DFT results

interstitial H atom in the vicinity of the a-Y₂O₃/a-SiO₂ interface (5.6 Å into the amorphous Y2O3 from interface 2, bonded to 1 O + 1 Y at charge +1, bonded to 4 Y at charge -2) was studied in DFT-r2SCAN (remark: one site in one model; a metastable level in HSE06; the H stays a proton, with its electrons on the stack's own atoms; the same calculation in HSE06 missed its lab check), where its ε(+1/0) − E_VBM, a-Y₂O₃ equals 3.08 eV.